| formula | system | functional | remark | result |
|---|---|---|---|---|
| methylated amorphous SiO2 (a model of SiOCH), with 2.8 Si-CH3 and 1.4 OH per nm² | reaction OH* + FC6H4NH2 → C6H5FN* + H2O, 1.45 nm² cell, gas at 10 Pa | transition-state theory on r2SCAN+rVV10 | this method missed its lab check on sticking probabilities; one patch of a glass that a learned potential made; the slab may have a lower form; with estimated vibrations | log10 of the net rate per site in s⁻¹, ignoring competing reactions (150 °C) -11.8; log10 of the net rate per site in s⁻¹, ignoring competing reactions (250 °C) -9.9; log10 of the net rate per site in s⁻¹, ignoring competing reactions (350 °C) -8.6; log10 of the net rate per site in s⁻¹, ignoring competing reactions (450 °C) -7.6 |
| amorphous HfO2 with 6.7 OH per nm² | reaction Hf(NEtMe)4 → HfC12H32N4(H)* (in which the surface's O-H bond parts, with what it took from the surface in brackets; Hf(NEtMe)4 = tetrakis(ethylmethylamido)hafnium) at a full inhibitor layer of trimethoxy(propyl)silane (bound by Si(nPr)(OMe)3 + H* → SiC5H13O2* + CH4O; 2.5 per nm²), 1.19 nm² cell, gas at 10 Pa | transition-state theory on rev-vdW-DF2//r2SCAN+rVV10 | not checked against measurements; an unconfirmed saddle; one patch of a glass that a learned potential made; other bonds change too; the product can fall back, so it assumes a further step that takes 1 s; with estimated vibrations | log10 of the net rate per site in s⁻¹, ignoring competing reactions (150 °C) -26.0; log10 of the net rate per site in s⁻¹, ignoring competing reactions (250 °C) -24.6; log10 of the net rate per site in s⁻¹, ignoring competing reactions (350 °C) -23.9 |
| Cu2O(100) with 5.6 bridging OH/nm² (model of native copper oxide) | reaction AlMe3 → AlMe2* + Me* (AlMe3 = trimethylaluminium), 1.43 nm² cell, gas at 10 Pa | transition-state theory on rev-vdW-DF2//r2SCAN+rVV10 | this method missed its lab check on sticking probabilities; the product can fall back, so it assumes a further step that takes 1 s; the saddle covers only part of the step; with estimated vibrations | log10 of the net rate per site in s⁻¹, ignoring competing reactions (150 °C) -6.4; log10 of the net rate per site in s⁻¹, ignoring competing reactions (250 °C) -7.9; log10 of the net rate per site in s⁻¹, ignoring competing reactions (350 °C) -8.8; log10 of the net rate per site in s⁻¹, ignoring competing reactions (450 °C) -9.6 |
| a-Ta2O5 with a surface OH coverage of 4.7 per nm² | reaction C5H7O2* + H2 → Hacac + H* at a full inhibitor layer of acetylacetone (enol) (bound by Hacac + OH* → C5H7O2* + H2O; 3.1 per nm²), 1.27 nm² cell, gas at 10 Pa | transition-state theory on optB88-vdW//r2SCAN+rVV10 | r2SCAN+rVV10 missed its lab check on layers' densities and losses; one patch of a glass that a learned potential made; the loss may only thin the layer; the slab has a lower form | log10 of the net rate per site in s⁻¹, ignoring competing reactions (150 °C) -18.9; log10 of the net rate per site in s⁻¹, ignoring competing reactions (250 °C) -13.6; log10 of the net rate per site in s⁻¹, ignoring competing reactions (350 °C) -10.0; log10 of the net rate per site in s⁻¹, ignoring competing reactions (450 °C) -7.4 |
| bare TiN(100) surface | reaction [C4H7O]* + Mo(cht)(CO)3 → [C4H7O]Mo(cht)(CO)2* + CO (Mo(cht)(CO)3 = tricarbonyl(cycloheptatriene)molybdenum) at a full inhibitor layer of butanal (bound by butanal → C4H7O* + ½ H2; 5.6 per nm²), 1.78 nm² cell, gas at 10 Pa | transition-state theory on rev-vdW-DF2//r2SCAN+rVV10 | not checked against measurements; a spectator ligand has slipped on or left its metal; its electronic state is in doubt; with estimated vibrations | log10 of the net rate per site in s⁻¹, ignoring competing reactions (150 °C) -36.5; log10 of the net rate per site in s⁻¹, ignoring competing reactions (250 °C) -30.2; log10 of the net rate per site in s⁻¹, ignoring competing reactions (350 °C) -25.8 |
| a-Al2O3 with a surface OH coverage of 7.2 per nm² | reaction [C6H13S]* + MoCl5 → Cl* + [C6H13S]MoCl4 at a full inhibitor layer of hexanethiol (bound by HexSH + OH* → C6H13S* + H2O; 4.5 per nm²), 1.11 nm² cell, gas at 10 Pa | transition-state theory on optB88-vdW//r2SCAN+rVV10 | not checked against measurements; from a constrained structure, not a true saddle; one patch of a glass that a learned potential made; the separated products may be too high; the slab has a lower form; the top may be a constrained point on the way into the layer; with estimated vibrations | log10 of the net rate per site in s⁻¹, ignoring competing reactions (250 °C) -4.1; log10 of the net rate per site in s⁻¹, ignoring competing reactions (400 °C) -3.7; log10 of the net rate per site in s⁻¹, ignoring competing reactions (550 °C) -3.4 |
| bare Cu(111) | reaction CHO2* + H2 → HCOOH + H* at a full inhibitor layer of HCOOH (bound by HCOOH → CHO2* + ½ H2; 6.7 per nm²), 1.48 nm² cell, gas at 10 Pa | transition-state theory on rev-vdW-DF2//r2SCAN+rVV10 | r2SCAN+rVV10 missed its lab check on layers' densities and losses | log10 of the net rate per site in s⁻¹, ignoring competing reactions (150 °C) -2.5; log10 of the net rate per site in s⁻¹, ignoring competing reactions (250 °C) -1.4; log10 of the net rate per site in s⁻¹, ignoring competing reactions (350 °C) -0.7; log10 of the net rate per site in s⁻¹, ignoring competing reactions (450 °C) -0.2 |
| clean Ru(0001) surface | reaction HfI4 → HfI3* + I* at a full inhibitor layer of aniline (bound by aniline → C6H6N* + ½ H2; 1.9 per nm²), less one molecule per cell,, 1.57 nm² cell, gas at 10 Pa | transition-state theory on r2SCAN+rVV10 | not checked against measurements; other bonds change too; the product can fall back, so it assumes a further step that takes 1 s; with estimated vibrations | log10 of the net rate per site in s⁻¹, ignoring competing reactions (150 °C) 0.7; log10 of the net rate per site in s⁻¹, ignoring competing reactions (250 °C) 0.7; log10 of the net rate per site in s⁻¹, ignoring competing reactions (350 °C) 0.7 |